Calculated properties

Crystal, System, Functional, Remark, Angle between the chain axis and the surface normal [°]
adsorbate-free Cu(111) surface, "ordered monolayer of the phosphonic acid C4H11O3P (R-PO(OH)2 → RPO3* + H2, R = butyl), 3.64 molecules per nm², 1 per cell", rev-vdW-DF2, this kind of calculation missed its lab check; such tilts were far too large, 56
adsorbate-free Mo(110) surface, "ordered monolayer of the phosphonic acid C12H11O3P (R-PO(OH)2 → RPO3H* + ½ H2, R = biphenyl-4-yl), 3.58 molecules per nm², 1 per cell", rev-vdW-DF2, this kind of calculation missed its lab check; such tilts were far too large, 41
bare monoclinic HfO2(-111), "ordered monolayer of the thiol C7H8S (R-SH → RS* + H*, R = benzyl, H* on a surface anion), 2.29 molecules per nm², 1 per cell", rev-vdW-DF2, this kind of calculation missed its lab check; such tilts were far too large, 71
adsorbate-free Co(0001) surface, "ordered monolayer of the phosphonic acid C4H11O3P (R-PO(OH)2 → RPO3* + H2, R = butyl), 3.81 molecules per nm², 1 per cell", rev-vdW-DF2, this kind of calculation missed its lab check; such tilts were far too large, 50
adsorbate-free Ta(110) surface, "ordered monolayer of the phosphonic acid C4H11O3P (R-PO(OH)2 → RPO3H* + ½ H2, R = butyl), 4.35 molecules per nm², 1 per cell", rev-vdW-DF2, this kind of calculation missed its lab check; such tilts were far too large, 37
bare α-Al2O3(0001), "ordered monolayer of the carboxylic acid C12H24O2 (R-COOH → RCOO* + H*, R = undecyl, H* on a surface anion), 2.56 molecules per nm², 1 per cell", rev-vdW-DF2, this kind of calculation missed its lab check; such tilts were far too large, 64
pristine (101) face of TiO2 in the anatase structure, "ordered monolayer of the carboxylic acid C11H5F17O2 (R-COOH → RCOO* + H*, R = 1H,1H,2H,2H-perfluorodecyl, H* on a surface anion), 2.58 molecules per nm², 1 per cell", rev-vdW-DF2, this kind of calculation missed its lab check; such tilts were far too large, 50
bare Ru(0001), "ordered monolayer of the alcohol C18H38O (R-OH → RO* + ½ H2, R = octadecyl), 5.29 molecules per nm², 1 per cell", rev-vdW-DF2, this kind of calculation missed its lab check; such tilts were far too large, 2
unmodified TiN (100) surface, "ordered monolayer of the carboxylic acid C13H10O2 (R-COOH → RCOO* + ½ H2, R = biphenyl-4-yl), 3.74 molecules per nm², 1 per cell", rev-vdW-DF2, this kind of calculation missed its lab check; such tilts were far too large, 24
adsorbate-free W(110) surface, "ordered monolayer of the thiol C10H5F17S (R-SH → RS* + ½ H2, R = 1H,1H,2H,2H-perfluorodecyl), 3.54 molecules per nm², 1 per cell", rev-vdW-DF2, this kind of calculation missed its lab check; such tilts were far too large, 31
(2×1)-reconstructed Ge(100) surface with each dimer atom capped by a single H, "ordered monolayer of the alkyne C10H18 (Ge-H* + R-C≡CH → Ge-CH=CHR*, R = octyl), 3.13 molecules per nm², 1 per cell", rev-vdW-DF2, this kind of calculation missed its lab check; such tilts were far too large, 59
unmodified Cu2O (111) surface, "ordered monolayer of the thiol C4H10S (R-SH → RS* + H*, R = butyl, H* on a surface anion), 3.23 molecules per nm², 1 per cell", rev-vdW-DF2, this kind of calculation missed its lab check; such tilts were far too large; a non-stoichiometric surface may be more stable; includes a rearrangement of the surface, 50
adsorbate-free monoclinic WO3(001) surface, "ordered monolayer of the phosphonic acid C11H25O3P (R-PO(OH)2 → RPO3H* + H*, R = undecyl, H* on a surface anion), 1.84 molecules per nm², 1 per cell", rev-vdW-DF2, "this kind of calculation missed its lab check; such tilts were far too large; protons moved, so the layer isn't quite the equation's product", 70
adsorbate-free Pt(111) surface, "ordered monolayer of the thiol C12H10S (R-SH → RS* + ½ H2, R = biphenyl-4-yl), 3.75 molecules per nm², 1 per cell", rev-vdW-DF2, this kind of calculation missed its lab check; such tilts were far too large, 41
adsorbate-free Au(111) surface, "ordered monolayer of the thiol C12H26S (R-SH → RS* + ½ H2, R = dodecyl), 4.58 molecules per nm², 1 per cell", rev-vdW-DF2, this kind of calculation missed its lab check; without the metal adatoms that real thiolates bind; such tilts were far too large; without the herringbone reconstruction, 38
bare wurtzite ZnO(10-10), "ordered monolayer of the phosphonic acid C8H19O3P (R-PO(OH)2 → RPO3H* + H*, R = octyl, H* on a surface anion), 2.98 molecules per nm², 1 per cell", rev-vdW-DF2, this kind of calculation missed its lab check; such tilts were far too large, 54